Calculated properties

crystal  system  method  Cl-C-H angle [degrees]
gaseous CHCl2Br  name: bromodichloromethane  ωB97X-D3(BJ)  108